| compound | space group | functional | remark | result | experiment |
|---|---|---|---|---|---|
| monoclinic CuGaTeS | Cc | r2SCAN | - | volumetric mass density 5.377 g/cm^3; ⟨dNN⟩ 2.373 Å; lattice parameter a 8.023 Å; lattice constant b 8.026 Å; lattice parameter c 6.854 Å; angle β between the conventional lattice vectors a and c 124.9 deg | - |
| orthorhombic Zr2Ti3Al3 | F222 | r2SCAN | - | volumetric mass density 4.710 g/cm^3; ⟨dNN⟩ 2.885 Å; lattice parameter a 5.923 Å; lattice constant b 8.193 Å; lattice parameter c 11.83 Å; average distance from Ti to its 12 nearest neighbors 2.930 Å | - |
| monoclinic MgHfZr3N5 | Cm | r2SCAN | - | volumetric mass density 7.803 g/cm^3; ⟨dNN⟩ 2.235 Å; lattice parameter a 10.13 Å; lattice constant b 4.522 Å; lattice parameter c 7.171 Å; angle β between the conventional lattice vectors a and c 134.9 deg | - |
| Pd3Ga | P63/mmc | PBEsol | - | volumetric mass density 11.22 g/cm^3; ⟨dNN⟩ 2.698 Å; lattice parameter a 5.511 Å; lattice parameter c 4.378 Å; average distance from Ga to its 12 nearest neighbors 2.727 Å | - |
| Cr2Co2Ni3Pt | Fmmm | PBEsol | doubtful | volumetric mass density 10.89 g/cm^3; ⟨dNN⟩ 2.505 Å; lattice parameter a 7.079 Å; lattice constant b 7.094 Å; lattice parameter c 7.204 Å; average distance from Pt to its 12 nearest neighbors 2.519 Å | - |
| triclinic SrCaIrAuIn4 | P1 | r2SCAN | - | volumetric mass density 8.459 g/cm^3; ⟨dNN⟩ 2.848 Å; lattice parameter a 5.871 Å; lattice constant b 8.631 Å; lattice parameter c 9.066 Å; average distance from Sr to its 13 nearest neighbors 3.430 Å | - |
| monoclinic ZnCd2Hg4STe6 | Cm | HSE06 | - | volumetric mass density 6.814 g/cm^3; ⟨dNN⟩ 2.714 Å; lattice parameter a 15.05 Å; lattice constant b 4.533 Å; lattice parameter c 13.58 Å; angle β between the conventional lattice vectors a and c 95.70 deg | - |
| rhombohedral SnSi3S6 | R3 | rev-vdW-DF2 | - | volumetric mass density 3.075 g/cm^3; ⟨dNN⟩ 2.335 Å; lattice parameter a 5.955 Å; lattice parameter c 20.85 Å; average distance from Si to its 3 nearest neighbors 2.289 Å; average distance from Sn to its 3 nearest neighbors 2.674 Å | - |
| In2Ga2Al2AsSb5 | P1 | HSE06 | - | volumetric mass density 5.139 g/cm^3; ⟨dNN⟩ 2.618 Å; lattice parameter a 6.195 Å; lattice constant b 7.588 Å; lattice parameter c 8.787 Å; average distance from Ga to its 4 nearest neighbors 2.653 Å | - |
| Mn8FeNi3As4 | P-43m | PBEsol | - | volumetric mass density 8.749 g/cm^3; ⟨dNN⟩ 2.454 Å; lattice parameter a 5.691 Å; average distance from Fe to its 8 nearest neighbors 2.447 Å; average distance from Ni to its 8 nearest neighbors 2.470 Å | - |
| rhombohedral Sc4SbAs3O12 | R3m | HSE06 | - | volumetric mass density 4.075 g/cm^3; ⟨dNN⟩ 1.878 Å; lattice parameter a 11.53 Å; lattice parameter c 7.632 Å; average distance from As to its 3 nearest neighbors 1.800 Å; average distance from Sb to its 3 nearest neighbors 1.989 Å | - |
| CSnPb2 | Pmn21 | r2SCAN | - | volumetric mass density 8.088 g/cm^3; ⟨dNN⟩ 2.234 Å; lattice parameter a 3.679 Å; lattice constant b 7.213 Å; lattice parameter c 8.436 Å; average Pb nearest-neighbor distance 2.317 Å | - |
| monoclinic Li2Bi2SeS | Pm | r2SCAN | - | volumetric mass density 5.757 g/cm^3; ⟨dNN⟩ 2.553 Å; average distance from S to its 5 nearest neighbors 2.524 Å; average distance from Se to its 5 nearest neighbors 2.602 Å | - |
| rhombohedral Pd6Ga6Al2Cd | R-3 | r2SCAN | - | volumetric mass density 8.179 g/cm^3; ⟨dNN⟩ 2.531 Å; lattice parameter a 7.460 Å; lattice parameter c 15.46 Å; average distance from Al to its 6 nearest neighbors 2.573 Å; average distance from Cd to its 6 nearest neighbors 2.701 Å | - |
| Hg6As3PCl4 | P1 | HSE06+D3 | - | volumetric mass density 6.503 g/cm^3; ⟨dNN⟩ 2.421 Å; lattice parameter a 6.175 Å; lattice constant b 8.438 Å; lattice parameter c 8.855 Å; average distance from As to its 3 nearest neighbors 2.486 Å | - |
| tetragonal Zr2Ti4TaMoGe4 | I4mm | r2SCAN | - | volumetric mass density 7.727 g/cm^3; ⟨dNN⟩ 2.668 Å; lattice parameter a 5.237 Å; lattice parameter c 14.75 Å; average distance from Ta to its 5 nearest neighbors 2.734 Å; average distance from Mo to its 5 nearest neighbors 2.732 Å | - |
| monoclinic HfTi3Ni4Ga2Bi2 | C2 | HSE06 | - | volumetric mass density 9.106 g/cm^3; ⟨dNN⟩ 2.460 Å; lattice parameter a 8.289 Å; lattice constant b 11.74 Å; lattice parameter c 5.860 Å; angle β between the conventional lattice vectors a and c 134.5 deg | - |
| tetragonal TaTiRu2 | P4/mmm | r2SCAN | - | volumetric mass density 11.82 g/cm^3; ⟨dNN⟩ 2.699 Å; average distance from Ti to its 8 nearest neighbors 2.699 Å; average distance from Ta to its 8 nearest neighbors 2.699 Å | - |
| trigonal NaLiTeF6 | P312 | PBEsol | - | volumetric mass density 3.716 g/cm^3; lattice parameter c 4.507 Å; average distance from Li to its 6 nearest neighbors 2.162 Å; average distance from Na to its 6 nearest neighbors 2.273 Å | - |
| monoclinic V8Co3Pd9 | Cm | PBEsol | doubtful | volumetric mass density 9.680 g/cm^3; ⟨dNN⟩ 2.520 Å; lattice parameter a 9.241 Å; lattice constant b 8.539 Å; lattice parameter c 7.091 Å; angle β between the conventional lattice vectors a and c 109.0 deg | - |
| La4Pt6ZnHgSn8 | I-42m | r2SCAN | - | volumetric mass density 10.56 g/cm^3; ⟨dNN⟩ 2.814 Å; lattice parameter a 6.499 Å; lattice parameter c 21.90 Å; average distance from Zn to its 4 nearest neighbors 2.665 Å; average distance from Hg to its 4 nearest neighbors 2.814 Å | - |
| monoclinic La3Y3P2As4 | C2 | r2SCAN | - | volumetric mass density 5.439 g/cm^3; ⟨dNN⟩ 2.940 Å; lattice parameter a 7.314 Å; lattice constant b 12.66 Å; lattice parameter c 7.313 Å; angle β between the conventional lattice vectors a and c 109.6 deg | - |
| rhombohedral TaRhCu3Ni | R3m | r2SCAN | - | volumetric mass density 11.90 g/cm^3; ⟨dNN⟩ 2.486 Å; lattice parameter a 4.720 Å; lattice parameter c 11.56 Å; average distance from Ni to its 6 nearest neighbors 2.361 Å; average distance from Cu to its 6 nearest neighbors 2.360 Å | - |
| monoclinic Mn4Co4SiGe3 | Pm | r2SCAN | - | volumetric mass density 7.615 g/cm^3; ⟨dNN⟩ 2.377 Å; lattice parameter a 5.882 Å; lattice constant b 3.788 Å; lattice parameter c 6.865 Å; angle β between the conventional lattice vectors a and c 90.22 deg | - |
| monoclinic Sn3Si3N8 | Pm | HSE06 | - | volumetric mass density 4.963 g/cm^3; ⟨dNN⟩ 1.808 Å; lattice parameter a 8.184 Å; lattice constant b 3.140 Å; lattice parameter c 8.250 Å; angle β between the conventional lattice vectors a and c 119.3 deg | - |
| monoclinic K3Na3Cd3Sn2PbS12 | C2 | r2SCAN | - | volumetric mass density 3.469 g/cm^3; ⟨dNN⟩ 2.584 Å; lattice parameter a 22.21 Å; lattice constant b 8.736 Å; lattice parameter c 7.031 Å; angle β between the conventional lattice vectors a and c 108.3 deg | - |
| orthorhombic CsRb3Tl2Cl10 | Pmm2 | HSE06 | - | volumetric mass density 3.277 g/cm^3; ⟨dNN⟩ 2.768 Å; lattice parameter a 7.816 Å; lattice constant b 7.805 Å; lattice parameter c 9.575 Å; average distance from Cs to its 10 nearest neighbors 3.752 Å | - |
| LaTl2BiSe4 | P2/m | r2SCAN | - | volumetric mass density 7.110 g/cm^3; ⟨dNN⟩ 3.070 Å; lattice parameter a 7.520 Å; lattice constant b 4.348 Å; lattice parameter c 8.065 Å; angle β between the conventional lattice vectors a and c 108.2 deg | - |
| monoclinic Sn3Si2GeN8 | Cm | HSE06 | - | volumetric mass density 6.519 g/cm^3; ⟨dNN⟩ 1.907 Å; lattice parameter a 10.33 Å; lattice constant b 6.035 Å; lattice parameter c 5.969 Å; angle β between the conventional lattice vectors a and c 125.2 deg | - |
| monoclinic Na3LiRu4O8 | C2/m | r2SCAN | - | volumetric mass density 6.602 g/cm^3; ⟨dNN⟩ 2.056 Å; lattice parameter a 10.28 Å; lattice constant b 5.596 Å; lattice parameter c 7.370 Å; angle β between the conventional lattice vectors a and c 133.8 deg | - |
| ε-Ag3Sn | Pmmn | r2SCAN | - | volumetric mass density 9.746 g/cm^3; ⟨dNN⟩ 2.955 Å; average distance from Sn to its 12 nearest neighbors 2.993 Å | density 9.93 g/cm³ (Cu3Ti type (oP8)) |
| monoclinic HfZr3Ni4Ge4 | Pm | r2SCAN | - | volumetric mass density 8.770 g/cm^3; ⟨dNN⟩ 2.515 Å; lattice parameter a 6.539 Å; lattice constant b 3.871 Å; lattice parameter c 7.311 Å; angle β between the conventional lattice vectors a and c 90.10 deg | - |